First-principles data

C4H7N3Te2 in P2_1/c
functional: DD-RSH-CAM
remark: doubtful: the cells may differ in a second way, such as a distortion that only some of them made, so their differences needn't come from the stated change
theoretical bandgap energy: 2.22 eV

BeSeTeZn in I-4m2
functional: DFT-r2SCAN
theoretical bandgap energy: 2.07 eV

ordered Mg0.4Cd0.2Hg0.4Te in C222_1
functional: DFT-HSE06
theoretical bandgap energy: 1.38 eV

rubidium dibromoiodide (RbIBr2) in R-3m, +2.4% uniaxial strain along [0001], other dimensions held
functional: DFT-HSE06
theoretical bandgap energy: 3.01 eV

AlO6Pb2Ta in I4/m, at 6 GPa
functional: DFT-HSE06
theoretical bandgap energy: 3.75 eV

Co4Fe2MnNi2 in P3m1, on the lattice of MnFe2Co4Pd2
functional: DFT-HSE06
theoretical bandgap energy: 0.00 eV

Au3Cu in P2_1/m
functional: DFT-HSE06
theoretical bandgap energy: 0.00 eV
expt.: Au3Cu (ordered L1_2, Pm-3m): band gap 0 eV (metallic, no gap)

Sn5Cd2Se3Te4 in Imm2
functional: DFT-PBEsol
theoretical bandgap energy: 0.00 eV